{"compound": "monoclinic ZrO2", "space_group": "P21/c", "system": "N on O's site next to Si on Zr's site, in its lowest form at each charge", "method": "DFT-HSE06", "remark": "not checked against measurements", "transition level above valence band (+3/+2) [eV]": 2.23, "pressure coefficient of the transition level's height above the valence band (+3/+2) [meV/GPa]": 28, "pressure coefficient of the transition level's depth below the conduction band (+3/+2) [meV/GPa]": -31}
{"compound": "alpha-quartz SiO2", "space_group": "P3221", "system": "Ge on Si's site next to Mg on Si's site, in its lowest form at each charge", "method": "DFT-r2SCAN", "remark": "not checked against measurements", "transition level above valence band (-1/-2) [eV]": 2.38, "pressure coefficient of the transition level's height above the valence band (-1/-2) [meV/GPa]": 0, "pressure coefficient of the transition level's depth below the conduction band (-1/-2) [meV/GPa]": 93}
{"compound": "HfZrO₄ (HZO)", "space_group": "P2₁", "system": "K incorporated on the Hf sublattice (KHf), chemically ordered alloy", "method": "r²SCAN with HSE06 band edges", "remark": "the host's gap may be too narrow; the carriers probably lie mostly on the host's atoms", "transition level above valence band (+2/+1) [eV]": 0.81, "transition level below conduction band (+2/+1) [eV]": 4.89, "transition level above valence band (+1/-1) [eV]": 1.12, "transition level below conduction band (+1/-1) [eV]": 4.58}
{"compound": "Si₂CN₄ (silicon carbodiimide nitride)", "space_group": "Aea2", "system": "Ta incorporated on the C sublattice (TaC)", "method": "DFT-HSE06", "remark": "spin-orbit coupling matters here, and is left out; less sure for a partly filled d or f shell; the host's gap may be too narrow; this method missed its lab check", "transition level above valence band (+2/+1) [eV]": 0.58, "transition level below conduction band (+2/+1) [eV]": 5.20, "transition level above valence band (+1/-1) [eV]": 3.22, "transition level below conduction band (+1/-1) [eV]": 2.56}
{"compound": "Ga3AlP4", "space_group": "P-43m", "system": "interstitial Cu, an ordered alloy", "method": "DFT-HSE06", "remark": "a lower state may be missing; a less sure level; may be too deep; less sure for a partly filled d or f shell; this method missed its lab check", "transition level above valence band (+1/0) [eV]": 2.14, "transition level below conduction band (+1/0) [eV]": 0.15}
{"compound": "ZnMgSe₂", "space_group": "P-4m2", "system": "interstitial P atom (Pᵢ), chemically ordered alloy", "method": "r²SCAN+rVV10 with HSE06 band edges", "remark": "a lower state may be missing; the guest may have taken a host atom's site; an unsure finite-size correction; the host's gap may be too narrow", "transition level above valence band (+3/+1) [eV]": 0.35, "transition level below conduction band (+3/+1) [eV]": 2.59}
{"compound": "wurtzite beryllium oxide", "system": "Bi incorporated on the Be sublattice (BiBe)", "method": "DD-RSH-CAM", "remark": "spin-orbit coupling matters here, and is left out; the host's gap may be too wide", "transition level above valence band (+3/+2) [eV]": 2.67, "transition level below conduction band (+3/+2) [eV]": 8.99, "transition level above valence band (+2/+1) [eV]": 3.39, "transition level below conduction band (+2/+1) [eV]": 8.27, "transition level above valence band (+1/0) [eV]": 7.60, "transition level below conduction band (+1/0) [eV]": 4.07}
{"compound": "α-alumina", "space_group": "R-3c", "system": "Re incorporated on the Al sublattice (ReAl), N↑ − N↓ equivalent to 1 μB at q = +3 and 2 μB at q = +2", "method": "HISS", "remark": "this method missed its lab check", "transition level above valence band (+3/+2) [eV]": 1.47, "transition level below conduction band (+3/+2) [eV]": 7.97}
{"compound": "rutile GeO2", "space_group": "P42/mnm", "system": "Fe on Ge's site", "method": "DD-RSH-CAM", "remark": "less sure for a partly filled d or f shell; the host's gap may be too wide; this method missed its lab check", "transition level above valence band (+1/0) [eV]": 0.42, "transition level below conduction band (+1/0) [eV]": 4.77, "transition level above valence band (0/-1) [eV]": 0.90, "transition level below conduction band (0/-1) [eV]": 4.30}